Simulation summary

At the DFT-PBEsol level, a cluster of 6 Re atoms on the bare RuAl(110) surface (no reaction with the surface) (remark: the same calculation in r2SCAN+rVV10 missed its lab check) shows an energy of the heaped or upright form relative to the flat-lying form of 0.32 eV. According to DFT-PBEsol, the band of the symmetric C-H stretch of CH3 bonded to Si (3 modes per cell) at the reacting site before the step O-SiMe3* + SiH2Cl2 → O-SiH2Cl* + SiMe3Cl (earlier: SiMe3(NMe2) binds at O-H and loses NMe2 as HNMe2) on α-cristobalite SiO2(101) with 4.9 single silanols per nm² (1.6 nm² cell) (remark: not checked against measurements; rough, from few k-points) has an in-plane infrared intensity Ix + Iy per cell of 6.8 km/mol. At the r²SCAN+rVV10 level, a single V adatom on one-layer WS2 shows a nearest S neighbor distance at the minimum-energy binding site of 2.31 Å, a zad − z_top(clean) at the lowest-energy site of 1.35 Å, a Bader charge at the most stable site of 0.97 e and a Hirshfeld spin moment (absolute value) of the adsorbed atom at its global-minimum adsorption site of 3.28 Bohr magnetons. According to rev-vdW-DF2, an ordered monolayer of the carboxylic acid C19H38O2 (R-COOH → RCOO* + H*, R = octadecyl, H* on a surface anion) on bare (10-10)-oriented GaN surface (remark: this kind of calculation missed its lab check) has a packing density with the lowest energy per molecule among 2.43, 3.04 and 4.06 of 3.04 molecules/nm². At the transition-state theory on r²SCAN+rVV10 with RPBE's prefactor level, a Fe adatom on Ni(100) (remark: this method missed its lab check on barriers; the prefactor is assumed, and may be tenfold off) shows a site-exchange rate per path with a top-layer atom, 25 °C of 1.3e-08 s⁻¹, a site-exchange rate per path with a top-layer atom, 100 °C of 0.00016 s⁻¹, a site-exchange rate per path with a top-layer atom, 250 °C of 8.0 s⁻¹ and a site-exchange rate per path with a top-layer atom, 400 °C of 3200 s⁻¹. According to HSE06 ΔSCF, an O atom (bonded to 1 H at 1.00 Å, 1 Al at 1.84 Å and 1 Ga at 1.93 Å; bonded to the added H; 0.8 Å into the amorphous Al2O3 from the interface at the Ga face (0001) of GaN) at an O vacancy with added 2 H (charge +4; 1.7 Å into the amorphous Al2O3 from the interface at the Ga face (0001) of GaN) in a stack of Al2O3-covered GaN(0001) (remark: atoms' shifts narrowly missed their lab check; one small model of the interface; the glass has partly ordered; includes a wider rearrangement of the stack; the passivant doesn't stay bonded at the defect) has an O 1s core-electron binding energy shift (ΔCEBE), zeroed at the interior average of the amorphous Al2O3 film without the defect of 2.28 eV. According to r²SCAN+rVV10, perovskite SrZrO3 with 2 Y substituting for Zr and 1 O vacancy per 8 formula units (unstressed, most stable arrangement identified, Pm space group, pseudo-cubic notation with a ≤ b ≤ c) (remark: not checked against measurements) has an a of 4.111 Å, a b-axis lattice constant of 4.140 Å, a c lattice parameter of 4.150 Å, a V/Z of 70.61 Å3, a mean bridging-anion bond angle between neighbouring octahedra of 153.8 degrees and a largest deviation of α, β or γ from 90° of 0.6 degrees. At the r²SCAN-D4/SMD//B3LYP-D4 level, the rupture of the Si–H bond in SiH3-H by hydrolysis in aqueous medium with H3PO4 as promoter (with 3 extra water molecules treated explicitly, 1 mol L⁻¹ etchant, direct pathway involving no adduct) (remark: this method missed its lab check; the change with temperature is unreliable) shows a log10 of the per-bond transition state theory rate in s⁻¹ at 80 °C in 1 M etchant of -4.6 and a log10 of the per-bond transition state theory rate in s⁻¹ at 160 °C in 1 M etchant of -2.8.